DFT results

r2SCAN+rVV10//PBE0-D3(BJ) run on gas-phase reaction Al(C2H5)2Cl → Al(C2H5)Cl + C2H5 (remark: not checked against measurements) finished: reaction enthalpy at 298 K = 290.8 kJ mol⁻¹